DFT results

CoRuAg14 (Cmmm) was studied in r2SCAN (remark: doubtful: it includes the strain energy of another functional's geometry), where its heat of formation equals 0.21 eV per atom.
Within PBEsol, YPdMn (Pmma) (remark: not the ground state; doubtful: a missing or small moment may come from starting with too little spin, or none) is found to have a heat of formation of -0.21 eV per atom.
BaAlCuTe2Se (Cmc21) was studied in r2SCAN, where its heat of formation equals -0.94 eV per atom.
Y2IrZn (P4/mmm) was studied in r2SCAN+rVV10, where its heat of formation equals -0.65 eV per atom.
TiAg2Al (Fm-3m) was studied in MS2, where its heat of formation equals -0.12 eV per atom.
Fe6GaMg (P4/mmm) was studied in r2SCAN, where its heat of formation equals 0.04 eV per atom.
In4AlAsSb4 (R3m) was studied in PET-OMat-S (machine-learned potential), where its heat of formation equals -0.11 eV per atom.
Within LDA, CaLiAs (P-6m2) is found to have a heat of formation of -0.96 eV per atom.
Within LDA, SrBaZrVO6 (F-43m) (remark: doubtful: it includes the strain energy of another functional's geometry) is found to have a heat of formation of -3.58 eV per atom.
RhAu8 (I4/mmm) was studied in SOGGA, where its heat of formation equals 0.06 eV per atom.
HfPt6Ag (Cmmm) (Cmmm order) was studied in r2SCAN, where its heat of formation equals -0.58 eV per atom.
Ba3Ca3CdAu4 (Cm) was studied in WC (remark: doubtful: it includes the strain energy of another functional's geometry), where its heat of formation equals -0.60 eV per atom.
Within PET-OMAD-S (machine-learned potential), AgAlHfSe4 (I-4) is found to have a heat of formation of -0.71 eV per atom.
WMn2Zn (P4/mmm) was studied in PBEsol, where its heat of formation equals 0.07 eV per atom.
Within r2SCAN, YCoAl2 (Cmcm) is found to have a heat of formation of -0.51 eV per atom.
Within r2SCAN, Ga5N2PSb2 (R3m) is found to have a heat of formation of 0.01 eV per atom.
Within PET-OMAD-S (machine-learned potential), PbSn2CdS4 (P2/m) is found to have a heat of formation of -0.49 eV per atom.
LaYSbAs (R3m) was studied in PET-OMAD-S (machine-learned potential), where its heat of formation equals -1.30 eV per atom.
Pd2Se (P63/mmc) was studied in r2SCAN, where its heat of formation equals -0.20 eV per atom.
Ba2SrO3 (C2/m) (C2 order) was studied in PBEsol, where its heat of formation equals -2.69 eV per atom.
Within BEEF-vdW, Zn2MoO4 (C2/c) (remark: doubtful: it includes the strain energy of another functional's geometry) is found to have a heat of formation of -1.54 eV per atom.
AsSe2 (R-3m) was studied in r2SCAN+D3(BJ), where its heat of formation equals 0.00 eV per atom.
AgAuIn2S4 (P2221) was studied in PET-OMat-S+D3(BJ) (machine-learned potential), where its heat of formation equals -0.41 eV per atom.
Within HSE06, Ta3Pd (Cmmm) is found to have a heat of formation of -0.20 eV per atom.
Mg2HfZrIr2Ga2 (P-4m2) was studied in PET-OMat-S (machine-learned potential), where its heat of formation equals -0.50 eV per atom.
VHg5Ag2 (I4/mmm) was studied in HSE06 (remark: doubtful: it includes the strain energy of another functional's geometry), where its heat of formation equals 0.03 eV per atom.
IrSn2 (Fm-3m) was studied in HSE06 (remark: doubtful: it includes the strain energy of another functional's geometry), where its heat of formation equals -0.38 eV per atom.
Within PBEsol, BaCaMo2O8 (I-4) is found to have a heat of formation of -2.60 eV per atom.
Co2Au2CuSb (P-6m2) was studied in r2SCAN (remark: doubtful: it includes the strain energy of another functional's geometry), where its heat of formation equals 0.32 eV per atom.
Within PBEsol, Rh8Al5Ga3 (R3) is found to have a heat of formation of -0.82 eV per atom.
Within LDA, ZrTa2Fe3 (P4/mmm) (spins ferromagnetic) (remark: doubtful: it includes the strain energy of another functional's geometry) is found to have a heat of formation of -0.18 eV per atom.
Within r2SCAN, Fe2Pt3Ni2 (Cm) (remark: doubtful: it includes the strain energy of another functional's geometry) is found to have a heat of formation of -0.15 eV per atom.